DFT results

Task: estimate the LDA result for monoclinic Sr5AsP7 in Cm, no. 8 (remark: doubtful: it includes the strain energy of another functional's geometry).
Answer: enthalpy of formation -0.97 eV/atom